DFT results

ωB97M-V (PySCF, basis: jul-cc-pV(5+d)Z) run on H2FSi–OSiF3 species finished: E_rxn with atomic fluorine = -0.607 eV
r2SCAN-D4 (PySCF, basis: jun-cc-pV(Q+d)Z) run on F3Si-OCH3 finished: E_rxn with atomic fluorine = -1.821 eV
CCSD(T) (PySCF, jul-cc-pV(D+d)Z) run on F2(HO)Si-OCH3 finished: E_rxn with atomic fluorine = -1.539 eV